Simulation summary

| formula | symmetry | functional | E_f [eV atom⁻¹] |
|---|---|---|---|
| Cu2FeGaTe4 (copper iron gallium telluride) | I-42m | r2SCAN+rVV10 | -0.2 |
| Cu4IrO4 (copper iridium oxide) | Fmmm | DFT (r2SCAN) | -0.6 |
| PtHfIrO6 (platinum hafnium iridium oxide) | Pca21 | DFT (r2SCAN) | -1.7 |
| VWO4 (vanadium tungsten oxide) | Cmmm | r2SCAN+U | -2.3 |
| SrMo8O24 (strontium molybdenum oxide) | Pm-3 | DFT (r2SCAN) | -2.1 |
| Cr2Mo2N3 (chromium molybdenum nitride) | P63/mmc | DFT (r2SCAN) | -0.6 |
| Ca2RuO5 (calcium ruthenium oxide) | P212121 | DFT (r2SCAN) | -2.2 |
| CuMg4Ni3O8 (copper magnesium nickel oxide) | C2/m | r2SCAN+U | -2.1 |
| VAs (vanadium arsenide) | P63/mmc | DFT (r2SCAN) | -0.5 |
| InGaO2 | P21/m | DFT (r2SCAN) | -1.7 |
| Mn2Cu3Ga intermetallic | R-3m | DFT (r2SCAN) | -0.2 |
| CaCoN (calcium cobalt nitride) | P42/mmc | DFT-PBEsol | -0.7 |
| BaSbS3 | P21/c | vdW-DF-cx | -1.1 |
| Si3BP5 | P3m1 | r2SCAN+rVV10 | -0.1 |
| Ga2SnVO4 | P-1 | r2SCAN+U+rVV10 | -1.9 |
| Cu2Ga2TaSe5 (copper gallium tantalum selenide) | P1 | r2SCAN+rVV10 | -0.5 |